Task: estimate the DFT-r2SCAN result for Si on Hf's site next to a vacancy of O in monoclinic HfO2 (P21/c) (remark: some electrons of Si_Hf–v_O(-4) may be the host's own; some electrons of Si_Hf(-2) may be the host's own).
Answer: binding energy (positive if they attract) (Si_Hf(-2) + v_O(-2) → Si_Hf–v_O(-4)) 1.30 eV